compound; case; theory; remark; result
perovskite compound KNbO3; (111)-oriented film, 0% biaxial strain, Cm, apc ≤ bpc ≤ cpc; r²SCAN+rVV10; "this method missed its lab check; functionals give different space groups; the cell is polar, so this may be a frozen ferroelectric's response; r2SCAN+rVV10 missed a lab check of how strain shifts anatase's soft mode"; "soft-mode frequency along a 201 cm-1; soft-mode frequency along b 216 cm-1; soft-mode frequency along c 216 cm-1; soft-mode share of the ionic permittivity along a 0.77; soft-mode share of the ionic permittivity along b 0.54; soft-mode share of the ionic permittivity along c 0.54"
initially bare CoSi2(111), ending in a Si-Co-Si trilayer, after adsorbing 8.2 O per nm²; 1.10 nm² cell; r²SCAN+rVV10; a rebuilt layer, which a real surface needn't reach; number of broken back bonds in the cell 15